DFT results

- Zn3BeCu4 [P4/mmm]: r²SCAN, from the Fermi surface direction-averaged plasma frequency 8.51 eV